rhombohedral LiNdSeS [R3m, rhombohedral] by r²SCAN -> G-modulus 19 GPa, elastic modulus (E) 49 GPa
orthorhombic gallium iridium selenide (GaIr3Se5) [Pmn2_1, orthorhombic] by r²SCAN+rVV10 -> G-modulus 79 GPa, elastic modulus (E) 200 GPa
La3EuIr2Si6 [P6/mmm] by r²SCAN -> G-modulus 63 GPa, elastic modulus (E) 155 GPa
LiAg3O2 [Ibam] by r²SCAN+rVV10 -> G-modulus 22 GPa, elastic modulus (E) 61 GPa
trigonal lithium neptunium copper phosphide (LiNpCu2P2) [P-3m1, trigonal] by r²SCAN -> G-modulus 59 GPa, elastic modulus (E) 147 GPa
trigonal Tl2Cd3PoTe3 [P-3m1, trigonal] by r²SCAN+rVV10 -> G-modulus 11 GPa, elastic modulus (E) 30 GPa
beta-NaVO3 by r²SCAN+rVV10 -> G-modulus 24 GPa, elastic modulus (E) 60 GPa
triclinic cesium niobium oxide (CsNbO3) [P-1, triclinic] by r²SCAN -> G-modulus 15 GPa, elastic modulus (E) 39 GPa
monoclinic U2O3Cl4 [C2/m, monoclinic] by r²SCAN+rVV10 -> G-modulus 24 GPa, elastic modulus (E) 62 GPa
cubic potassium barium uranium oxide (K4BaU3O12) [Im-3m, cubic] by r²SCAN+rVV10 -> G-modulus 34 GPa, elastic modulus (E) 91 GPa
monoclinic erbium vanadium boride (ErVB3) [P2_1/m, monoclinic] by GGA-PBE -> G-modulus 162 GPa, elastic modulus (E) 375 GPa
Li2TiSiO5 [P4/nmm] by r²SCAN -> G-modulus 69 GPa, elastic modulus (E) 171 GPa
hexagonal rubidium zinc arsenide (RbZnAs) [P6_3/mmc, hexagonal] by r²SCAN+rVV10 -> G-modulus 26 GPa, elastic modulus (E) 63 GPa
hexagonal manganese palladium arsenide (MnPdAs) [P-62m, hexagonal] by r²SCAN -> G-modulus 18 GPa, elastic modulus (E) 51 GPa
LuZnAl [P-6m2] by r²SCAN -> G-modulus 69 GPa, elastic modulus (E) 162 GPa
monoclinic magnesium cadmium vanadium oxide (MgCdV2O6) [P2_1/m, monoclinic] by r²SCAN -> G-modulus 31 GPa, elastic modulus (E) 86 GPa